Crystal  Case  Method  Result
clean GaN(000-1) surface with gallium adatoms in a (2×2) arrangement  reaction C3H8(g) → CH(CH3)2* + H* (dissociative adsorption; CH(CH3)2 goes to the Ga adatom and H to the N rest atom) at an adatom and the nearest rest atom (bare Ga and bare N), lateral cell area of 1.05 nm²  r²SCAN+rVV10  C-Ga distance at the transition state (a bond that the reaction forms) 2.31 Å; H-N distance at the transition state (a bond that the reaction forms) 1.39 Å; C-H distance at the transition state (a bond that the reaction breaks) 1.43 Å; lower bound on the transition state's imaginary frequency 1499 cm-1
otherwise clean GaAs(110) surface  reaction Ga(CH3)2* → GaCH3* + CH3* (decomposition of an adsorbed fragment; the group's CH3 moves to a surface Ga atom that is bonded to its site, and its Ga atom bonds to a surface As atom that is two bonds from its site) at two bonded surface atoms (Ga-CH3 and As-Ga(CH3)2), lateral cell area of 1.35 nm²  r²SCAN+rVV10  C-Ga distance at the transition state (a bond that the reaction forms) 2.18 Å; Ga-As distance at the transition state (a bond that the reaction forms) 2.58 Å; Ga-C distance at the transition state (a bond that the reaction breaks) 2.30 Å; lower bound on the transition state's imaginary frequency 118 cm-1
(01-12) GaF₃ at the fivefold site  ligand transfer F* + Si(CH3)4 → CH3* + SiF(CH3)3, which hands CH3 to a top Ga atom (originally bonded to 5 F), A = 2.01 nm² per surface cell  r²SCAN+rVV10  C-Ga distance at the transition state (a bond that the reaction forms) 1.98 Å; Si-F distance at the transition state (a bond that the reaction forms) 2.15 Å; Si-C distance at the transition state (a bond that the reaction breaks) 2.57 Å; F-Ga distance at the transition state (a bond that the reaction breaks) 1.83 Å; lower bound on the transition state's imaginary frequency 127 cm-1